1. hexagonal FeWN2 (10-14) (space group P6_3/mmc, no. 194): r2SCAN surface energy γ 2.35 J/m^2
2. monoclinic KHf2S4 (12-2) (space group P2_1/m, no. 11): r2SCAN surface energy γ 0.43 J/m^2
3. antiperovskite La3InN (space group Pm-3m), (211) surface: r2SCAN surface energy γ 1.02 J/m^2
4. tetragonal AlIr2O6 (103) (space group P4_2/mnm, no. 136): r2SCAN surface energy γ 2.04 J/m^2
5. monoclinic Hf9Ta7N24 (102) (space group Pm, no. 6): r2SCAN surface energy γ 1.86 J/m^2
6. tetragonal PdCu5Au6 (001) (space group P4/mmm, no. 123): r2SCAN surface energy γ 0.86 J/m^2
7. MnCoSi2 (space group P21), (021) surface: r2SCAN surface energy γ 1.87 J/m^2
8. orthorhombic NaSn2I5 (110) (space group Cmcm, no. 63): r2SCAN surface energy γ 0.06 J/m^2